Simulation summary

Q: What does r2SCAN+rVV10 give for BaS3 (P-421m)?
A: The minimum optical phonon frequency at q = 0 is 76 cm-1 and the highest zone-centre vibrational frequency including the LO shift is 473 cm-1.

Q: What does r2SCAN+D4 give for I2O5 (P21/c)?
A: The minimum optical phonon frequency at q = 0 is 40 cm-1, the highest zone-centre vibrational frequency including the LO shift is 849 cm-1 and the smallest eigenvalue of the total (electronic + ionic) static dielectric tensor is 9.49.

Q: What does r2SCAN+D4 give for triclinic AsPS₃ (P1, no. 1)?
A: The minimum optical phonon frequency at q = 0 is 53 cm-1 and the highest zone-centre vibrational frequency including the LO shift is 477 cm-1.

Q: What does r2SCAN+D4 give for monoclinic Ga₃AsO₆ (Pm, no. 6)?
A: The minimum optical phonon frequency at q = 0 is 64 cm-1, the highest zone-centre vibrational frequency including the LO shift is 968 cm-1 and the smallest eigenvalue of the total (electronic + ionic) static dielectric tensor is 10.48.